Na₂₆ScNb₇O₃₂ [No. 1], element: Na
functional: DFT (r2SCAN)
binding energy of the loosest Na atom: 1.26 eV
voltage for the loosest Na atom: 1.26 V
volume that the loosest Na atom takes up: 10.8 Å³
change of the cell's net moment with one Na atom removed: 1 μB
voltage at which the first Na leaves: 1.26 V

Na25ZrNb7O32 [P1], element: Na
functional: DFT (r2SCAN)
binding energy of the loosest Na atom: 1.68 eV
voltage for the loosest Na atom: 1.68 V
volume that the loosest Na atom takes up: 10.1 Å³
change of the cell's net moment with one Na atom removed: 1 μB
voltage at which the first Na leaves: 1.68 V

NaGeNbO₅ [No. 14], element: Na
functional: DFT (r2SCAN)
binding energy of the loosest Na atom: 5.56 eV
voltage for the loosest Na atom: 5.56 V
volume that the loosest Na atom takes up: -5.3 Å³
change of the cell's net moment with one Na atom removed: 1 μB
voltage at which the first Na leaves: 5.56 V

Na₃Zn₂SbO₆ [No. 12], element: Na
functional: DFT (r2SCAN)
binding energy of the loosest Na atom: 3.91 eV
voltage for the loosest Na atom: 3.91 V
volume that the loosest Na atom takes up: -0.3 Å³
change of the cell's net moment with one Na atom removed: 1 μB
voltage at which the first Na leaves: 3.91 V

NaMgPO₄ [No. 62], element: Na
functional: DFT (r2SCAN)
binding energy of the loosest Na atom: 5.13 eV
voltage for the loosest Na atom: 5.13 V
volume that the loosest Na atom takes up: -0.7 Å³
change of the cell's net moment with one Na atom removed: 1 μB
voltage at which the first Na leaves: 5.13 V

N-phase NaNbO₃, element: Na
functional: DFT (r2SCAN)
binding energy of the loosest Na atom: 5.01 eV
voltage for the loosest Na atom: 5.01 V
volume that the loosest Na atom takes up: -0.9 Å³
change of the cell's net moment with one Na atom removed: 1 μB
voltage at which the first Na leaves: 5.01 V

Na₂₆InNb₇O₃₂ [No. 1], element: Na
functional: DFT (r2SCAN)
binding energy of the loosest Na atom: 1.28 eV
voltage for the loosest Na atom: 1.28 V
volume that the loosest Na atom takes up: 12.3 Å³
change of the cell's net moment with one Na atom removed: 1 μB
voltage at which the first Na leaves: 1.28 V